W-Ru-Cu compound WRuCu (space group I4mm), +2% (110) biaxial strain, out-of-plane dimension fixed by vdW-DF-C09 → DOS near EF (about ±0.2 eV) 0.997 states/eV per atom, avg. Fermi velocity vF 2.037 10⁵ m/s
Ge₃Si₄C₃ (space group Cm) by DFT-PBEsol → DOS near EF (about ±0.2 eV) 0.114 states/eV per atom